Simulation summary

r²SCAN gives SrIrAlSi2 (I-4m2) an interband imaginary permittivity ε″ at 0.5 eV of 27, an interband imaginary permittivity ε″ at 0.75 eV of 20, an interband imaginary permittivity ε″ at 1 eV of 17, an interband imaginary permittivity ε″ at 1.25 eV of 27, an interband imaginary permittivity ε″ at 1.5 eV of 20 and an interband imaginary permittivity ε″ at 2 eV of 19.
r²SCAN predicts that Ti2Pd3Cu (P4mm) has an interband imaginary permittivity ε″ at 0.5 eV of 46, an interband imaginary permittivity ε″ at 0.75 eV of 25, an interband imaginary permittivity ε″ at 1 eV of 17, an interband imaginary permittivity ε″ at 1.25 eV of 13, an interband imaginary permittivity ε″ at 1.5 eV of 15 and an interband imaginary permittivity ε″ at 2 eV of 19.